Computed values

Within HSE, a Si interstitial (Si_i) in beta-Si3N4 (P6_3/m) (charge -3, spin 1/2, about C3h symmetry, nucleus: N with 3 Si at 1.70 to 1.81 Å, 3.01 Å from the atom with the most spin, mean of 6 alike) is found to have a ¹⁴N principal hyperfine coupling constant (smallest in magnitude) of 2.40 MHz, a ¹⁴N HFC principal value Aii (second largest in magnitude) of 2.57 MHz, a ¹⁴N hyperfine A-tensor eigenvalue with the largest absolute value of 7.31 MHz and a core spin-polarisation contribution to the ¹⁴N Fermi contact term of -1.38 MHz.